According to LAK on r²SCAN geometries, a Zn atom (bonded to 4 O and 1 H; to 4 O without the defect; 2.18 Å from the defect) at interstitial H (charge -1; as H on metal; nearest metals In at 1.9 Å, In at 2.0 Å, Zn at 2.2 Å, Ga at 3.2 Å and Zn at 3.3 Å) in low-density amorphous structure of InGaZnO4 at 5.53 grams per cubic centimetre (remark: such values missed their lab check; a learned potential made the glass; usually not the lowest form at this charge) has a zinc-67 quadrupolar coupling C_Q of -17.1 MHz.